Simulation summary

compound & space group & case & functional & remark & result \\
\hline
Mg2HgTe3 & Cc, No. 9 & Ni at the Mg position, Wyckoff position 4a (0, 0.08, 0) & r2SCAN+rVV10 with HSE06 band edges & - & emission linewidth at room temperature for hole capture by the -1 charge state 0.24 eV \\
Sr3Al3Ge2SbO14 & P321, No. 150 & W at the Sb position & r2SCAN with HSE06 band edges & - & emission linewidth at room temperature for hole capture by the 0 charge state 0.77 eV \\
ordered Sr0.8Ca0.2O & I4/m, No. 87 & Cr at the Ca position & r2SCAN with HSE06 band edges & further charges may be stable & PL FWHM (300 K, electron capture, initial charge +2) 0.80 eV \\
beta-Si3N4 & P6_3/m, No. 176 & Ag interstitial defect & HSE06 & - & emission linewidth at room temperature for hole capture by the 0 charge state 0.63 eV \\
Al4TiO8 & C2/m, No. 12 & antisite Ti on the Al sublattice, Wyckoff site 4i, x = 0.24, y = 0, z = 0.63 & r2SCAN with HSE06 band edges & further charges may be stable; Its formation energy is below zero at every Fermi level, so either the crystal takes up this defect in bulk, or a competing phase that would limit it isn't listed & emission linewidth at room temperature for hole capture by the 0 charge state 0.68 eV \\
ordered In0.25Al0.75Sb & P-43m, No. 215 & Sb monovacancy & r2SCAN+rVV10 with HSE06 band edges & further charges may be stable & PL FWHM (300 K, electron capture, initial charge +1) 0.34 eV \\
AgNiSbS3 & P212121 & Sb vacancy & r2SCAN with HSE06 band edges & - & emission linewidth at room temperature for hole capture by the -2 charge state 0.36 eV \\
ThNI & P4/nmm, No. 129 & C at the N position & r2SCAN+rVV10 with HSE06 band edges & further charges may be stable & PL FWHM (300 K, electron capture, initial charge 0) 0.41 eV \\
Ca4NiO6 & R-3c & Ca on Ni's site & r2SCAN with HSE06 band edges & further charges may be stable & PL FWHM (300 K, electron capture, initial charge -1) 0.48 eV \\
h-BN & - & As interstitial defect & HSE06 & - & emission linewidth at room temperature for hole capture by the -1 charge state 0.63 eV \\
2H-WSe2 & P6_3/mmc, No. 194 & Ru interstitial defect & r2SCAN+rVV10 with HSE06 band edges & - & emission linewidth at room temperature for hole capture by the -1 charge state 0.18 eV \\
orthorhombic BaTiO3 & - & O monovacancy, 4e site (0.5, 0.24, 0.27) & HSE06 & further charges may be stable; By its imaginary polar vibration the perfect crystal would distort at 0 K, and these numbers are for the undistorted form & emission linewidth at room temperature for hole capture by the +1 charge state 0.68 eV \\
polar orthorhombic HfO2 & Pca2_1, No. 29 & Cr at the Hf position & r2SCAN with HSE06 band edges & - & PL FWHM (300 K, electron capture, initial charge 0) 0.73 eV \\
ScPSe3S & P-1, No. 2 & interstitial Se & r2SCAN+rVV10 with HSE06 band edges & further charges may be stable & PL FWHM (300 K, electron capture, initial charge +1) 0.37 eV \\
orpiment (As2S3) & - & N at the S position, 4e site (0.39, 0.62, 0.9) & r2SCAN+rVV10 with HSE06 band edges & - & PL FWHM (300 K, electron capture, initial charge 0) 0.39 eV \\
orthorhombic Sc2Mo3O12 & - & Cl at the O position, crystallographic site 8d, x/a = 0.17, y/b = 0.36, z/c = 0.2 & r2SCAN with HSE06 band edges & - & emission linewidth at room temperature for hole capture by the 0 charge state 0.74 eV \\